## AuV in Pm-3m, #221
DFT (LDA) results
average v_F: 3.453 10⁵ m/s
spin polarization near E_F: 13.72 %
maximum site-projected spin moment: 1.488 μ_B
relative total energy (P21/m phase taken as zero): 214.4 meV atom⁻¹

## Zn2LaBiO6 in R-3
DD-r2SCANH results
calculated energy band gap: 4.20 eV

## Pd3AuSn2Sb6 in R-3
MACE-MPA-0 (machine-learned potential) results
E_form: -0.27 eV atom⁻¹

## Cl2FLa in P6_3/mmc, #194, (0001) in-plane biaxial strain of +1.6%
HSE06+D3 results
strain-induced change in total energy: 5.584 meV atom⁻¹
mean in-plane stress σ_∥ (positive = tensile): 2.334 GPa

## Ruddlesden–Popper O10Sr4Ti3, under an applied pressure of 12 GPa
DFT-PBEsol results
calculated smallest direct gap: 2.179 eV

## AgF, 2D sheet, biaxial strain ε_∥ = -2%
LAK results
EA: 4.80 eV

## Pt3S3Se7Ti2 in P3m1, #156, under an applied pressure of 4 GPa
vdW-DF-cx results
calculated energy band gap: 0.00 eV

## Ir3MoNb4 in I4/mmm, #139
DFT-r2SCAN results
ρ_calc: 13.27 g cm⁻³
mean nearest-neighbour (NN) spacing: 2.719 Å
cell length a: 4.668 Å
c: 11.99 Å
average Nb-site bond length (8 nearest neighbors): 2.775 Å

## AlO6Sn2Ta in Fm-3m, #225, using the ScSn2TaO6 cell parameters
DFT-PBEsol results
strong-absorption onset (α = 10 μm⁻¹): 3.037 eV
reflectivity R(λ = 589 nm): 27.73 %
n(589 nm): 3.209
n(193 nm): 1.414
imaginary refractive index (193 nm): 2.012

## RuCo4NiGa2 in R-3m
DFT-r2SCAN results
cell length a: 4.064 Å
c: 19.88 Å
ρ_calc: 9.372 g cm⁻³
mean nearest-neighbour (NN) spacing: 2.447 Å

## LaLuMgO4 in Aem2, #39, under an applied pressure of 6 GPa
DFT-PBEsol results
electron effective mass: 1.15 m0

## Al3CuIn2Se8 in P-4, #81
DFT-r2SCAN results
cell volume per atom: 25.6 Å³/atom

## Hf12STe3 in P1, #1, (001) in-plane biaxial strain of +2.4%
DFT-HSE06 results
N(E) within ~0.4 eV of E_F: 0.480 states/eV per atom

## GeMg2N4Zr in P2/m, #10
PET-OMat-S (machine-learned potential) results
frequency of the lowest Γ-point optical mode (negative values denote imaginary frequencies): -140.5 cm⁻¹

## Bi4PbS7 in Cm, #8
r2SCAN+rVV10 results
E_form: -0.51 eV atom⁻¹

## GeMgN4Sc2 in I-42m, #121
DFT-HSE06 results
calculated energy band gap: 4.00 eV